First-principles data

LDA run on antipolar orthorhombic Pbca HfO2 with an indium cation fraction of 6.25% and a compensating oxygen-vacancy concentration of 1.56% of O sites, coherent with the (001) plane of the polar phase at +2% biaxial strain, in its own most stable orientation, one SQS supercell (Hf30In2O63) (remark: not checked against measurements) finished: film energy relative to the polar orthorhombic phase (Pca2_1) film = -22.6 meV per formula unit
GGA-PBEsol run on monoclinic P21/c ZrO2 co-doped with Al (6.25%) and Ta (6.25%) on the cation sublattice, coherent with the (001) plane of the polar phase at 0% biaxial strain, in its own most stable orientation, one SQS supercell (Zr28Al2Ta2O64) (remark: not checked against measurements) finished: film energy relative to the polar orthorhombic phase (Pca2_1) film = -37.1 meV per formula unit
GGA-PBEsol run on antipolar orthorhombic Pbca ZrO2 with a lanthanum cation fraction of 6.25% and a compensating oxygen-vacancy concentration of 1.56% of O sites, coherent with the (111) plane of the polar phase at +1% biaxial strain, in its own most stable orientation, one SQS supercell (Zr30La2O63) (remark: not checked against measurements) finished: film energy relative to the polar orthorhombic phase (Pca2_1) film = -4.6 meV per formula unit